monoclinic hafnium oxide, $\mathrm{C_{O}}$–$\mathrm{Y_{Hf}}$ / DFT (r2SCAN) / metastable charge-state transition level (4+/3+) referenced to the VBM 0.90 eV / metastable charge-state transition level (2+/1+) referenced to the VBM 2.45 eV / metastable charge-state transition level (1+/0) referenced to the VBM 2.14 eV / metastable charge-state transition level (0/1−) referenced to the VBM 2.68 eV / metastable charge-state transition level (1−/2−) referenced to the VBM 2.42 eV
monoclinic zirconia (P2$_{1}$/c), $\mathrm{F_{i}}$–$\mathrm{F_{i}}$ / hybrid DFT (HSE06) / metastable charge-state transition level (1−/2−) referenced to the VBM 1.52 eV / metastable charge-state transition level (1−/2−) under the CBM 3.69 eV